Simulation summary

PBEsol gives AgBSe2 (I-42d) a lowest Γ-point phonon frequency excluding acoustic modes (imaginary reported as negative) of 22.42 1/cm.
PBEsol gives tetragonal Na2SrCoO4 (I-4) a lowest Γ-point phonon frequency excluding acoustic modes (imaginary reported as negative) of 112.5 1/cm.
MACE-MPA-0 (machine-learned potential) predicts that monoclinic LaAuS2 (C2/m) has a lowest Γ-point phonon frequency excluding acoustic modes (imaginary reported as negative) of 52.08 1/cm.
PBEsol predicts that tetragonal YVGe (P4/nmm) has a lowest Γ-point phonon frequency excluding acoustic modes (imaginary reported as negative) of 111.1 1/cm.
PBEsol predicts that trigonal YGaGe (P3m1) has a lowest Γ-point phonon frequency excluding acoustic modes (imaginary reported as negative) of 123.2 1/cm.
PET-OMat-S (machine-learned potential) predicts that tetragonal SrCu2SiS4 (I-42m) has a lowest Γ-point phonon frequency excluding acoustic modes (imaginary reported as negative) of 52.80 1/cm.
rVV10 gives Cu2ZrS3 (P21/m) a lowest Γ-point phonon frequency excluding acoustic modes (imaginary reported as negative) of 14.62 1/cm.
PBEsol gives orthorhombic AuAsTe (Pnma) a lowest Γ-point phonon frequency excluding acoustic modes (imaginary reported as negative) of 22.33 1/cm.
PBEsol gives PtCu2Al (I-4m2) a lowest Γ-point phonon frequency excluding acoustic modes (imaginary reported as negative) of 111.7 1/cm.
MACE-MPA-0 (machine-learned potential) predicts that rhombohedral Sc4Ag2ZnGa (R-3m) has a lowest Γ-point phonon frequency excluding acoustic modes (imaginary reported as negative) of 57.59 1/cm.
PBEsol predicts that La3Pd (Pnma) has a lowest Γ-point phonon frequency excluding acoustic modes (imaginary reported as negative) of 35.98 1/cm.
PET-OMat-S (machine-learned potential) gives monoclinic Pd5Au7 (C2/m) a lowest Γ-point phonon frequency excluding acoustic modes (imaginary reported as negative) of 37.90 1/cm.